Simulation summary

At the r2SCAN meta-GGA level, Ir at the bcc Mo Σ9 (114)[1-10] symmetric tilt GB (substitutional at the most open Mo site, one solute per 0.84 nm²) (remark: this method missed its lab check) shows a solute segregation energy, referenced to a substitutional site in bulk Mo (negative values favour segregation) of -0.42 eV.
At the r2SCAN meta-GGA level, Nb solute atom at a CSL interface of Mo(110) and Ti(0001) (most compressed Mo site, 1.05 nm² per solute atom, 15:14 surface-cell supercell match, 0.4° in-plane twist, strain of 1.4% and -0.6% applied to Ti) (remark: not checked against measurements; an idealized interface, with no sites tried inside the Ti; the partner has distorted; may depend strongly on the coverage) shows a solute segregation energy, referenced to a substitutional site in bulk Mo (negative values favour segregation) of 0.10 eV.
At the r2SCAN+rVV10 level, the Mo(110)/double-layer graphene coincidence interface containing Zn (substitution at the most compressed Mo site, coverage one solute per 1.12 nm², 16:22 surface-cell coincidence, twist 6.2°, graphene strained -0.1%/-2.6%) (remark: not checked against measurements; an idealized interface, with no sites tried inside the graphene) shows a solute segregation energy, referenced to a substitutional site in bulk Mo (negative values favour segregation) of -0.19 eV.
At the r2SCAN meta-GGA level, Hf segregant at the Ti-terminated Mo(110)/TiN(111) coincidence interface (on the highest-compression Mo site, 1 solute per 0.98 nm², 14:13 surface-cell ratio, 0.8° in-plane rotation, TiN under 0.2% and -2.7% strain) (remark: not checked against measurements; an idealized interface, with no sites tried inside the TiN) shows a solute segregation energy, referenced to a substitutional site in bulk Mo (negative values favour segregation) of 0.16 eV.